First-principles data

Si3Ge (P-4m2) with Cd on 6.25% of the Ge sites (7.5×10²⁰ cm⁻³), ordered alloy, periodic array of neutral dopants, at the undoped r2SCAN lattice, no spin-orbit coupling by r2SCAN meta-GGA (remark: not checked against measurements; its carriers are neither clearly free nor bound) → energy of the conduction valley at 0.33 of the way from Γ to Z relative to the band edge (undoped host) 0.189 eV, change on doping in the energy of the conduction valley at 0.33 of the way from Γ to Z relative to the band edge -0.024 eV
Si3Ge (P-4m2) with Tl on 4.17% of the Si sites (1.5×10²¹ cm⁻³), ordered alloy, periodic array of neutral dopants, site beside 2 Si and 2 Ge, at the undoped r2SCAN lattice, site symmetry mm2, no spin-orbit coupling by HSE06 on r2SCAN geometries (remark: not checked against measurements; another form is close in energy, and other methods may prefer it) → energy of the conduction valley at 0.33 of the way from Γ to Z relative to the band edge (undoped host) 0.180 eV, change on doping in the energy of the conduction valley at 0.33 of the way from Γ to Z relative to the band edge 0.007 eV
nitrogen-doped Si₃Ge (P-4m2) containing 3.8×10²⁰ cm⁻³ of substitutional N_Si (1.04% of that sublattice), ordered alloy, periodic array of neutral dopants, site beside 4 Si, at the undoped r2SCAN lattice, site symmetry m, no spin-orbit coupling by TASK on r2SCAN geometries (remark: not checked against measurements; another form is close in energy, and other methods may prefer it) → energy of the conduction valley at 0.33 of the way from Γ to Z relative to the band edge (undoped host) 0.254 eV, change on doping in the energy of the conduction valley at 0.33 of the way from Γ to Z relative to the band edge -0.007 eV